{"compound": "bare monoclinic ZrO2(-111)", "system": "surface Zr atom (bonded to 5 O, and to O of the adsorbate; 1.0 Å below the adsorbate-free surface's top heavy atom) beside intact adsorbed acetone, coverage 0.75 per nm²", "method": "r2SCAN on r2SCAN+rVV10 geometries", "remark": "a bond of the surface opens", "Bader charge of Zr (ground state) [e]": 2.63, "Bader charge of Zr (with the core hole, counting its charge) [e]": 2.68}